Calculated properties

Within DFT (r2SCAN), tetragonal In$_{5}$CrMg (P4/mmm) is found to have a spectral extent of optical hyperbolicity of 0.00 eV and an absorptive part ε$_{2}$ of the interband dielectric function averaged from 800 to 2500 nm of 65.

tetragonal Ga$_{2}$PdIrSr (P4/nmm) was studied in DFT (r2SCAN), where its spectral extent of optical hyperbolicity equals 0.00 eV and its absorptive part ε$_{2}$ of the interband dielectric function averaged from 800 to 2500 nm equals 38.